Computed values

Calculations on TaRuIrCo (Pmmm) (+1.2% uniaxial strain along [010]) with GGA-PBE yield a lattice parameter a of 3.779 Å, a unit-cell parameter b of 3.867 Å, a cell length c of 3.862 Å, a D_calc of 15.69 g/cm3, an average nearest-neighbor distance ⟨d_NN⟩ of 2.702 Å and a minimum first-shell distance around Co of 2.702 Å.
Calculations on HfZrN2 (P-6m2) with GGA-PBE yield a lattice parameter a of 3.171 Å, a cell length c of 5.470 Å, a D_calc of 10.38 g/cm3, an average nearest-neighbor distance ⟨d_NN⟩ of 2.279 Å, a minimum first-shell distance around N of 2.272 Å and a d_max from N to its first coordination shell of 2.298 Å.
Calculations on rhombohedral MoNbO6V2 (No. 146) with GGA-PBEsol (remark: doubtful) yield a lattice parameter a of 4.838 Å, a cell length c of 15.24 Å, a D_calc of 6.237 g/cm3 and an average nearest-neighbor distance ⟨d_NN⟩ of 2.005 Å.
Calculations on trigonal Ag5AsMnO6 (No. 163) with PBE+U yield a lattice parameter a of 5.712 Å and a cell length c of 12.37 Å.
Calculations on hexagonal C3PbSi2 (No. 186) with GGA-PBEsol yield a lattice parameter a of 3.275 Å, a cell length c of 16.38 Å, a D_calc of 6.533 g/cm3, an average nearest-neighbor distance ⟨d_NN⟩ of 1.927 Å, a minimum first-shell distance around Si of 1.837 Å and a d_max from Si to its first coordination shell of 1.986 Å.
With GGA-PBE, we obtain for monoclinic GeO4Sn (No. 14) (+1.5% isotropic strain within the (100) plane) a lattice parameter a of 5.515 Å, a unit-cell parameter b of 4.764 Å, a cell length c of 5.639 Å, a D_calc of 6.226 g/cm3, an average nearest-neighbor distance ⟨d_NN⟩ of 1.939 Å and a minimum first-shell distance around Ge of 1.881 Å.
With GGA-PBEsol, we obtain for orthorhombic Cd2MnO4 (No. 69) (under 5 GPa) a lattice parameter a of 5.108 Å, a unit-cell parameter b of 5.109 Å, a cell length c of 11.73 Å, a D_calc of 7.460 g/cm3, an average nearest-neighbor distance ⟨d_NN⟩ of 1.945 Å and a minimum first-shell distance around O of 1.806 Å.
With GGA-PBEsol, we obtain for tetragonal hafnium zirconate (No. 115) (-1.6% isotropic strain within the (110) plane) a lattice parameter a of 3.553 Å, a cell length c of 5.072 Å, a D_calc of 8.660 g/cm3, an average nearest-neighbor distance ⟨d_NN⟩ of 2.068 Å, a minimum first-shell distance around Hf of 2.063 Å and a d_max from Hf to its first coordination shell of 2.063 Å.